DFT results

compound  space group  method  result
K₄NaLiB₂P₄  Cm  DFT-LDA  calculated VBM–CBM gap 1.69 eV
Sc₆Ru₃Pt₂  Immm  GGA-PBEsol  mean atomic volume 17.5 Å3/atom